Calculated properties

[MACE-MPA-0 (machine-learned potential)] Cr6AlGe [Pm-3]: bulk modulus = 201 GPa
[MACE-MPA-0 (machine-learned potential)] BaSnPbO3 [Cc]: bulk modulus = 29 GPa
[DFT-r2SCAN] ordered Hf0.25Zr0.5Ti0.25O2 [Cmm2]: bulk modulus = 223 GPa
[EAM (force field)] Ni2AgAu [P2/m]: bulk modulus = 141 GPa
[DFT-PBEsol] FeNiSb [P-62m] (remark: not the ground state): bulk modulus = 141 GPa
[DFT-PBEsol] CaZnSn [C2/m]: bulk modulus = 51 GPa
[HSE12s] Y4BiAsO4 [Cmmm]: bulk modulus = 81 GPa
[DFT-r2SCAN] YOs2Al2B [P4/mmm]: bulk modulus = 172 GPa